GGA-PBEsol run on ScAlAs2 (P3m1) finished: formation energy from the elements = -0.57 eV atom⁻¹
PET-OMat-S (machine-learned potential) run on AlYN2 (P3m1, #156) finished: formation energy from the elements = -1.27 eV atom⁻¹
DFT-LDA run on Ti4CN3 (Pm-3m, #221) finished: formation energy from the elements = -1.91 eV atom⁻¹
GGA-PBE run on TiTaN (P3m1) finished: formation energy from the elements = -1.29 eV atom⁻¹